First-principles data

With r2SCAN+rVV10, we obtain for an anatase cell of 16 TiO₂ units with 2 Al and 1 Mo occupying Ti positions (lowest-energy config. found, stress = 0, SG P4̄m2) (remark: not checked against measurements) a shortest lattice constant of 3.759 Å, a middle lattice constant of 3.759 Å, a longest lattice constant of 9.499 Å, a volume per formula unit of 33.56 Å³ and a largest displacement from an ideal site of 0.10 Å.